Simulation summary

nickel tin oxide Ni3SnO4, atomically thin sheet / PBE / nearest-neighbor distance averaged over all atoms 1.924 Å / thickness d from the bottommost to the topmost atom 1.723 Å / a-axis length 5.246 Å / average distance from Sn to its 4 nearest neighbors 2.273 Å / average distance from Ni to its 4 nearest neighbors 1.888 Å
tungsten titanium oxide WTiO4 (Cmmm), (100) slab, slab thickness = 13.4 Å / PBE / nearest-neighbor distance averaged over all atoms 1.928 Å / vertical distance between the film's topmost and bottommost nuclei 12.97 Å / shortest interatomic contact 1.811 Å
bcc In (110) surface, slab thickness = 5.4 Å / PBE / nearest-neighbor distance averaged over all atoms 3.286 Å / vertical distance between the film's topmost and bottommost nuclei 2.766 Å / shortest interatomic contact 3.286 Å
TiPtSe2STe, atomically thin sheet / PBEsol / nearest-neighbor distance averaged over all atoms 2.439 Å / thickness d from the bottommost to the topmost atom 3.315 Å / a-axis length 3.571 Å / lattice parameter b 5.989 Å / average distance from Se to its 3 nearest neighbors 2.530 Å / average distance from S to its 3 nearest neighbors 2.384 Å
gamma TiAl (110) surface, slab thickness = 5.9 Å / PBEsol / nearest-neighbor distance averaged over all atoms 2.767 Å / vertical distance between the film's topmost and bottommost nuclei 3.918 Å / shortest interatomic contact 2.752 Å
Nb-Ru-Al compound NbRu2Al (P4/mmm), (110) slab, slab thickness = 6.6 Å / PBE / nearest-neighbor distance averaged over all atoms 2.610 Å / vertical distance between the film's topmost and bottommost nuclei 4.583 Å / shortest interatomic contact 2.531 Å
Co-Ru compound CoRu (R-3m), (11-20) slab, slab thickness = 5.2 Å / PBEsol / nearest-neighbor distance averaged over all atoms 2.439 Å / vertical distance between the film's topmost and bottommost nuclei 3.638 Å / shortest interatomic contact 2.426 Å
In2PSb (R3m), (11-20) surface, 8.7 Å film / PBEsol / nearest-neighbor distance averaged over all atoms 2.605 Å / vertical distance between the film's topmost and bottommost nuclei 7.695 Å / shortest interatomic contact 2.526 Å
Ta (110) surface (Im-3m), slab thickness = 7.0 Å / PBEsol / nearest-neighbor distance averaged over all atoms 2.784 Å / vertical distance between the film's topmost and bottommost nuclei 4.497 Å / shortest interatomic contact 2.784 Å
Ni-Cd-Sn compound Ni3Cd2Sn2 (C2/m), (110) slab, slab thickness = 3.9 Å / PBE / nearest-neighbor distance averaged over all atoms 2.495 Å / vertical distance between the film's topmost and bottommost nuclei 3.187 Å / shortest interatomic contact 2.452 Å
Zn2SeTe (11-20) surface (P3m1), slab thickness = 10.3 Å / PBEsol / nearest-neighbor distance averaged over all atoms 2.454 Å / vertical distance between the film's topmost and bottommost nuclei 8.952 Å / shortest interatomic contact 2.363 Å
FeB-type TiSi (Pnma), (001) surface, 12.4 Å film / PBEsol / nearest-neighbor distance averaged over all atoms 2.451 Å / vertical distance between the film's topmost and bottommost nuclei 11.59 Å / shortest interatomic contact 2.370 Å